- Ruddlesden–Popper Ba$_{3}$Sn$_{2}$O$_{7}$: PBEsol (remark: doubtful) hole mass (harmonic mean over directions) 1.317 m_e
- LiCr$_{3}$O$_{8}$ (lithium chromium oxide) in Pnnm: PBEsol (remark: not the ground state; doubtful) hole mass (harmonic mean over directions) 1.967 m_e
- Zr$_{2}$TiGeO$_{8}$ in Cm, -3.6% (010) biaxial strain, out-of-plane dimension fixed: r2SCAN (remark: doubtful) hole mass (harmonic mean over directions) 1.697 m_e, energy relative to the unstrained cell 49.55 meV/atom
- Pb$_{2}$AsTaO$_{6}$ in Amm2, at the lattice parameters of Pb$_{2}$SbTaO$_{6}$: PBEsol hole mass (harmonic mean over directions) 0.533 m_e
- GaTaC$_{2}$ (gallium tantalum carbide) in P6$_{3}$mc: r2SCAN+rVV10 hole mass (harmonic mean over directions) 0.687 m_e
- HgBiSe2S, sheet: PW91 hole mass (harmonic mean over directions) 1.907 m_e
- h-BN in P63/mmc, +1.8% shear strain between [1-100] and [11-20]: GFN1-xTB (tight binding) (remark: doubtful) hole mass (harmonic mean over directions) 1.251 m_e
- hafnium titanate in I4$_{1}$md, +2.25% (001) biaxial strain, out-of-plane dimension fixed: PBEsol hole mass (harmonic mean over directions) 3.079 m_e, energy relative to the unstrained cell 14.94 meV/atom, mean in-plane stress, positive in tension 9.145 GPa
- PbSiCS in R3m, at 2 GPa: GLLB-SC (remark: doubtful) hole mass (harmonic mean over directions) 0.861 m_e
- zincblende carborundum, under uniaxial strain of +1.5% in the [110] direction, other dimensions fixed: PBE hole mass (harmonic mean over directions) 0.486 m_e, energy relative to the unstrained cell 3.110 meV/atom, uniaxial stress, positive in tension 7.101 GPa; vs experimental value: unstrained SiC (3C, F-43m): hole mass 0.45 m_e
- Zn$_{3}$Pb$_{5}$O$_{8}$ (zinc lead oxide) in P4mm: PBE+D3(BJ) hole mass (harmonic mean over directions) 0.743 m_e
- YScBN$_{3}$ in Imm2: PBEsol (remark: doubtful) hole mass (harmonic mean over directions) 0.694 m_e
- tetragonal BaTiO3 in P4mm: mBJ (remark: doubtful) hole mass (harmonic mean over directions) 1.387 m_e
- CuPt-ordered GaAlAs$_{2}$: GLLB-SC hole mass (harmonic mean over directions) 0.181 m_e
- Ge$_{2}$PBr, atomically thin sheet, +2.4% uniaxial strain along the shortest lattice vector, other dimensions fixed: PBE hole mass (harmonic mean over directions) 0.327 m_e, energy relative to the unstrained cell 3.561 meV/atom, uniaxial stress, positive in tension 2.162 N/m
- Zn2SSe in R3m, at 2 GPa: PBE+D3 hole mass (harmonic mean over directions) 0.298 m_e
- Sn$_{2}$F$_{3}$I in Cmcm, uniaxial strain ε = -0.5% along [100]: PBEsol hole mass (harmonic mean over directions) 0.553 m_e, energy relative to the unstrained cell 0.142 meV/atom, uniaxial stress, positive in tension -0.334 GPa
- HPbOCl in Pnma, +6.75% shear strain between [001] and [010]: LDA hole mass (harmonic mean over directions) 1.283 m_e, energy relative to the unstrained cell 1.853 meV/atom, shear stress 0.600 GPa
- Cu$_{3}$TeS$_{3}$Cl in R3m, -2.4% (10$\bar{1}$0) biaxial strain: PBE (remark: doubtful) hole mass (harmonic mean over directions) 1.025 m_e
- LaYAl$_{2}$O$_{6}$ (lanthanum yttrium aluminum oxide) in R32, -0.5% (0001) biaxial strain: revPBE (remark: doubtful) hole mass (harmonic mean over directions) 1.661 m_e
- HfTi$_{3}$O$_{8}$ (hafnium titanium oxide) in Cmmm: PBE+U hole mass (harmonic mean over directions) 2.162 m_e
- SiO2 in C2, -1% uniaxial strain along [010]: optB88-vdW (remark: doubtful) hole mass (harmonic mean over directions) 4.807 m_e
- antifluorite sodium monoxide, strained +1.5% in shear between [001] and [110]: optB88-vdW (remark: doubtful) hole mass (harmonic mean over directions) 1.356 m_e
- Sn$_{6}$C$_{5}$Ge in P31m: r2SCAN hole mass (harmonic mean over directions) 0.151 m_e